DFT results

Compound	Case	Method	Remark	Result
reaction Cu(hfac)(cod)* → Cu(cod)* + hfac* on Al-terminated θ-CuAl2(001) precovered with 15.9 Al per nm²	1.83 nm² cell, cod: 1,5-cyclooctadiene, hfac: hexafluoroacetylacetonate	harmonic transition-state theory on optB88-vdW//rev-vdW-DF2	the same calculation in rev-vdW-DF2 missed its lab check on clean surfaces' barriers; the surface itself rearranges; the saddle has no imaginary mode on a rigid slab; may be too fast, as any rise to the separated fragments isn't counted	log10 of the forward rate constant in s⁻¹ at 200 °C 10.3; log10 of the forward rate constant in s⁻¹ at 300 °C 10.7; log10 of the forward rate constant in s⁻¹ at 400 °C 10.9
elementary step CH2CH(CH2)O* + * → CH2CH(CH)O* + H* on Ir(100)	-	harmonic transition-state theory on r2SCAN+rVV10//rev-vdW-DF2	the same calculation in rev-vdW-DF2 missed its lab check on barriers	log10 of the forward rate constant in s⁻¹ at 200 °C 7.7; log10 of the forward rate constant in s⁻¹ at 300 °C 8.7; log10 of the forward rate constant in s⁻¹ at 400 °C 9.4; log10 of the backward rate constant in site⁻¹ s⁻¹ at 300 °C and unit coverages 6.1
reaction Rh(EtCp)(cod)* → Rh(EtCp)* + cod* on Rh(111) precovered with 7.6 O per nm²	1.57 nm² cell, cod: 1,5-cyclooctadiene	harmonic transition-state theory on rev-vdW-DF2	this method missed its lab check on clean surfaces' barriers; includes a transfer of charge that depends on the cell, and is probably overstated; the layer has a lower arrangement that the search missed; the search may have missed a lower arrangement of the layer; the path may rise further; only an estimate, as no saddle converged; may be too fast, as any rise to the separated fragments isn't counted	log10 of the forward rate constant in s⁻¹ at 200 °C -0.9; log10 of the forward rate constant in s⁻¹ at 300 °C 1.6; log10 of the forward rate constant in s⁻¹ at 400 °C 3.3
surface step BH2OC(CH3)(CHC(CH3)(O))* → BHOC(CH3)(CHC(CH3)(O))* + H* on the Mo(110) surface	-	harmonic transition-state theory on optB88-vdW//rev-vdW-DF2	the same calculation in rev-vdW-DF2 missed its lab check on barriers; a lower, chelated state may have been missed	log10 of the forward rate constant in s⁻¹ at 200 °C 11.5; log10 of the forward rate constant in s⁻¹ at 300 °C 11.9; log10 of the forward rate constant in s⁻¹ at 400 °C 12.3
reaction Zr(C2H5)CpCl2* → Zr(C2H4)CpCl2* + H* on Al-terminated D023-ZrAl3(110)	-	harmonic transition-state theory on rev-vdW-DF2	this method missed its lab check on barriers; a bond is so stretched that an adsorbate may be little more than its pieces; the barrier may be too low, as DFT didn't follow the whole path; the barrier may be far too high, as the path may not begin at the reactant's lowest pose	log10 of the forward rate constant in s⁻¹ at 200 °C 4.0; log10 of the forward rate constant in s⁻¹ at 300 °C 5.6; log10 of the forward rate constant in s⁻¹ at 400 °C 6.7
the reaction SiH2Cl2* → SiHCl2* + H* on Si-terminated C54-TiSi2(111) precovered with 5.9 I per nm²	1.36 nm² cell	harmonic transition-state theory on RPBE//rev-vdW-DF2	the surface itself rearranges; the layer rearranges into a lower form than its reference; the layer has a lower arrangement that the search missed; counts from the reactant's rearranged layer; the top may be too high, as its layer is in a higher form than the reactant's; the reactant is unbound in this method, so this means little	log10 of the forward rate constant in s⁻¹ at 200 °C -4.5; log10 of the forward rate constant in s⁻¹ at 300 °C -1.7; log10 of the forward rate constant in s⁻¹ at 400 °C 0.3
RuF5* dissociation to RuF4* + F* on H/Ru(0001) with 11.8 H atoms/nm²	1.02 nm² cell	harmonic transition-state theory on rev-vdW-DF2	this method missed its lab check on clean surfaces' barriers; may be too fast, as any rise to the separated fragments isn't counted	log10 of the forward rate constant in s⁻¹ at 200 °C 9.6; log10 of the forward rate constant in s⁻¹ at 300 °C 10.3; log10 of the forward rate constant in s⁻¹ at 400 °C 10.8; base-10 logarithm of the reaction probability per incident gas molecule at 300 °C, if not blocked by the layer 0.0
the reaction SiCl4* → SiCl3* + Cl* on Si-terminated CoSi2(111) precovered with 0.7 iPr-dad per nm²	1.49 nm² cell, iPr-dad: 1,4-diisopropyl-1,4-diazabutadiene	harmonic transition-state theory on rev-vdW-DF2	this method missed its lab check on clean surfaces' barriers; may be too fast, as any rise to the separated fragments isn't counted	log10 of the forward rate constant in s⁻¹ at 200 °C 2.6; log10 of the forward rate constant in s⁻¹ at 300 °C 4.3; log10 of the forward rate constant in s⁻¹ at 400 °C 5.5; base-10 logarithm of the reaction probability per incident gas molecule at 300 °C, if not blocked by the layer -7.2
the reaction Hf(CH3O)(MeCp)(CH3)* → Hf(MeCp)(CH3)* + CH3O* on Hf/N-terminated HfN(100)	-	harmonic transition-state theory on RPBE//rev-vdW-DF2	-	log10 of the forward rate constant in s⁻¹ at 200 °C 1.3; log10 of the forward rate constant in s⁻¹ at 300 °C 3.3; log10 of the forward rate constant in s⁻¹ at 400 °C 4.7; log10 of the backward rate constant in site⁻¹ s⁻¹ at 300 °C and unit coverages 2.8
CH3CHCH2N(CH3)CH3* → CH3CHCHN(CH3)CH3* + H* on the Ni/Si-terminated NiSi(010) surface (lattice parameters b < a < c)	-	harmonic transition-state theory on optB88-vdW//rev-vdW-DF2	the same calculation in rev-vdW-DF2 missed its lab check on barriers; a much lower path may exist	log10 of the forward rate constant in s⁻¹ at 200 °C 2.8; log10 of the forward rate constant in s⁻¹ at 300 °C 4.9; log10 of the forward rate constant in s⁻¹ at 400 °C 6.4; log10 of the backward rate constant in site⁻¹ s⁻¹ at 300 °C and unit coverages 5.9
reaction Sc(MeCp)3* → Sc(MeCp)2* + (MeCp)* on Al/Sc-terminated Al3Sc(111) precovered with 6.9 H per nm²	2.03 nm² cell	harmonic transition-state theory on RPBE//rev-vdW-DF2	the surface itself rearranges; the barrier may be too high, as the path starts above the reactants' lowest state; the search may have missed a lower arrangement of the layer; no saddle was found on the path; may be too fast, as any rise to the separated fragments isn't counted; the reactant is unbound in this method, so this means little	log10 of the forward rate constant in s⁻¹ at 200 °C 5.8; log10 of the forward rate constant in s⁻¹ at 300 °C 7.1; log10 of the forward rate constant in s⁻¹ at 400 °C 8.1
reaction Ni(tmeda)Cl* + AlH3Cl* → NiH(tmeda)Cl* + AlH2Cl* on Al-terminated NiAl(100)	tmeda: tetramethylethylenediamine	harmonic transition-state theory on optB88-vdW//rev-vdW-DF2	the same calculation in rev-vdW-DF2 missed its lab check on barriers	common logarithm of the rate constant of the forward reaction in s⁻¹ per site, at 200 °C and unit coverages 11.9; common logarithm of the rate constant of the forward reaction in s⁻¹ per site, at 300 °C and unit coverages 12.1; common logarithm of the rate constant of the forward reaction in s⁻¹ per site, at 400 °C and unit coverages 12.2; log10 of the backward rate constant in site⁻¹ s⁻¹ at 300 °C and unit coverages 11.2
the reaction AlCl* → Al* + Cl* on Al/Cu-terminated η2-CuAl(001) (axes b < c < a)	-	harmonic transition-state theory on rev-vdW-DF2	this method missed its lab check on barriers	log10 of the forward rate constant in s⁻¹ at 200 °C 9.3; log10 of the forward rate constant in s⁻¹ at 300 °C 9.9; log10 of the forward rate constant in s⁻¹ at 400 °C 10.3; log10 of the backward rate constant in site⁻¹ s⁻¹ at 300 °C and unit coverages 8.7; log10 of the reactive uptake coefficient per gas-surface collision at T = 300 °C 0.0
elementary step Ru(C2H5)Cl(CO)3* → Ru(C2H4)Cl(CO)3* + H* at the Al/Ru-terminated (110) surface of RuAl	-	harmonic transition-state theory on optB88-vdW//rev-vdW-DF2	the same calculation in rev-vdW-DF2 missed its lab check on barriers; a ligand is bound by another atom than usual	log10 of the forward rate constant in s⁻¹ at 200 °C -1.9; log10 of the forward rate constant in s⁻¹ at 300 °C 0.6; log10 of the forward rate constant in s⁻¹ at 400 °C 2.3; log10 of the backward rate constant in site⁻¹ s⁻¹ at 300 °C and unit coverages -2.6
the reaction Ti(CH3)Cp2* → Ti(CH3)(Cp)* + (Cp)* on Si-terminated TiSi(210) (axes b < c < a)	-	harmonic transition-state theory on r2SCAN+rVV10//rev-vdW-DF2	the same calculation in rev-vdW-DF2 missed its lab check on barriers; the barrier may be too low, as DFT didn't follow the whole path	log10 of the forward rate constant in s⁻¹ at 200 °C 10.1; log10 of the forward rate constant in s⁻¹ at 300 °C 10.6; log10 of the forward rate constant in s⁻¹ at 400 °C 11.0; log10 of the backward rate constant in site⁻¹ s⁻¹ at 300 °C and unit coverages 3.2
reaction Ti(cyclo[CCHCHCHCH])(CH3)2(Cp)* → Ti(CH3)2(Cp)* + cyclo[CCHCHCHCH]* on Si/Ti-terminated Ti5Si3(0001)	-	harmonic transition-state theory on r2SCAN+rVV10//rev-vdW-DF2	the same calculation in rev-vdW-DF2 missed its lab check on barriers; run without spin, with rev-vdW-DF2's change with spin added; the program warned about an electronic state; an adsorbate's ring lies on the surface, and has nearly left its metal	log10 of the forward rate constant in s⁻¹ at 200 °C -0.7; log10 of the forward rate constant in s⁻¹ at 300 °C 1.7; log10 of the forward rate constant in s⁻¹ at 400 °C 3.5
the reaction SiHOC(CH3)(CHC(CH3)(O))* → SiOC(CH3)(CHC(CH3)(O))* + H* on Pt(111)	-	harmonic transition-state theory on optB88-vdW//rev-vdW-DF2	the same calculation in rev-vdW-DF2 missed its lab check on barriers	log10 of the forward rate constant in s⁻¹ at 200 °C 8.5; log10 of the forward rate constant in s⁻¹ at 300 °C 9.4; log10 of the forward rate constant in s⁻¹ at 400 °C 9.9; log10 of the backward rate constant in site⁻¹ s⁻¹ at 300 °C and unit coverages 9.6
reaction Ti(N(CH3)2)2Cl2* → Ti(N(CH3)2)Cl2* + N(CH3)2* on Al-terminated γ-TiAl(110) precovered with 17.5 Al per nm²	1.37 nm² cell	harmonic transition-state theory on RPBE//rev-vdW-DF2	may be too fast, as any rise to the separated fragments isn't counted; the reactant is unbound in this method, so this means little	log10 of the forward rate constant in s⁻¹ at 200 °C 11.5; log10 of the forward rate constant in s⁻¹ at 300 °C 11.9; log10 of the forward rate constant in s⁻¹ at 400 °C 12.2
the reaction Ni(acac)2* → Ni(acac)* + acac* on Al-terminated Ni2Al3(10-11)	acac: acetylacetonate	harmonic transition-state theory on r2SCAN+rVV10//rev-vdW-DF2	the same calculation in rev-vdW-DF2 missed its lab check on barriers	log10 of the forward rate constant in s⁻¹ at 200 °C 9.4; log10 of the forward rate constant in s⁻¹ at 300 °C 9.9; log10 of the forward rate constant in s⁻¹ at 400 °C 10.2; log10 of the backward rate constant in site⁻¹ s⁻¹ at 300 °C and unit coverages -1.3; log10 of the reactive uptake coefficient per gas-surface collision at T = 300 °C 0.0
reaction Ni(tmeda)Cl2* + O* → Ni(CH3N(CH3)CH2CHN(CH3)CH3)Cl2* + OH* on Ni(111)	tmeda: tetramethylethylenediamine	harmonic transition-state theory on RPBE//rev-vdW-DF2	the barrier may be far too high, as the path may not begin at the reactant's lowest pose; only an estimate, as no saddle converged	common logarithm of the rate constant of the forward reaction in s⁻¹ per site, at 200 °C and unit coverages -11.2; common logarithm of the rate constant of the forward reaction in s⁻¹ per site, at 300 °C and unit coverages -7.0; common logarithm of the rate constant of the forward reaction in s⁻¹ per site, at 400 °C and unit coverages -4.1; log10 of the backward rate constant in site⁻¹ s⁻¹ at 300 °C and unit coverages -5.5
the reaction Ni(CH2CHCH2)2* → Ni(CH2CHCH2)* + CH2CHCH2* on Ni-terminated δ-Ni2Si(100) (axes b < a < c)	-	harmonic transition-state theory on r2SCAN+rVV10//rev-vdW-DF2	the same calculation in rev-vdW-DF2 missed its lab check on barriers	log10 of the forward rate constant in s⁻¹ at 200 °C 9.6; log10 of the forward rate constant in s⁻¹ at 300 °C 10.2; log10 of the forward rate constant in s⁻¹ at 400 °C 10.7
the reaction MoF6* → MoF5* + F* on Si-terminated tetragonal MoSi2(112) precovered with 3.2 N(CH3)2 per nm²	1.24 nm² cell	harmonic transition-state theory on optB88-vdW//rev-vdW-DF2	the same calculation in rev-vdW-DF2 missed its lab check on clean surfaces' barriers; the saddle is mainly another motion than the bond's breaking; may be too fast, as any rise to the separated fragments isn't counted	log10 of the forward rate constant in s⁻¹ at 200 °C 6.7; log10 of the forward rate constant in s⁻¹ at 300 °C 7.7; log10 of the forward rate constant in s⁻¹ at 400 °C 8.3
the reaction CH3NC(CH3)NCH2* + O* → CH3NC(CH3)NCH* + OH* on Cu(111)	-	harmonic transition-state theory on optB88-vdW//rev-vdW-DF2	the same calculation in rev-vdW-DF2 missed its lab check on barriers	common logarithm of the rate constant of the forward reaction in s⁻¹ per site, at 200 °C and unit coverages 5.9; common logarithm of the rate constant of the forward reaction in s⁻¹ per site, at 300 °C and unit coverages 7.2; common logarithm of the rate constant of the forward reaction in s⁻¹ per site, at 400 °C and unit coverages 8.1; log10 of the backward rate constant in site⁻¹ s⁻¹ at 300 °C and unit coverages 6.5